When Hg4CdSe5 (I-4) ((001) in-plane biaxial strain of -3%) is calculated with r2SCAN, the (001) out-of-plane strain is 4.422 %.
We ran PBEsol on Ni5Fe (P4/mmm) ((001) in-plane biaxial strain of +1%) and found that its (001) out-of-plane strain is -1.099 %.